Simulation summary

With r2SCAN meta-GGA, we obtain for NaCl-type InSe (+1.5% biaxial strain in the (001) plane) a density of 6.312 g/cc and a first-shell Se bond distance (max.) of 2.975 Å. In the lab, unstrained InSe (phase not stated) shows a density of 5.55 g/cm³.